PBE-D3 gives Ge in FER-type silica with 2 Ge a magnitude of the CH3CN adsorption energy of 68.3 kJ/mol, a calculated density of 2.03 g/cm3 and a maximum diameter of a sphere that can diffuse through of 3.9 Å.